FeRh4Co in Pmmm, neutral Fe-on-Rh antisite (next to 4 Fe and 8 Rh), 48-atom cell, from the pure elements; DFT-r2SCAN; E_form: 0.12 eV